formula, symmetry, method, remark, total magnetic moment per atom [μ_B/atom]
Na₂CoRuO₄, "P2/m, monoclinic", r²SCAN+U, the magnetic order is undecided, 0.0